## Bi2Te2O7 (No. 12)
PBEsol results
formation energy: -1.2 eV per atom